Simulation summary

At the RPBE//rev-vdW-DF2 level, SiCl4 adsorbed on Si-terminated NbSi2(10-12) precovered with 16.3 F per nm² (cell cross-section 1.53 nm^2) (remark: the same calculation in rev-vdW-DF2 missed its lab check on clean surfaces; the surface itself rearranges; the layer rearranges into a lower form than its reference; the layer has a lower arrangement that the search missed; may include a further rebuilding of the surface) shows a ΔE_ads (negative for stable adsorption) of 0.16 eV and a change in adsorption energy relative to the clean surface (positive = weaker binding) of -0.06 eV.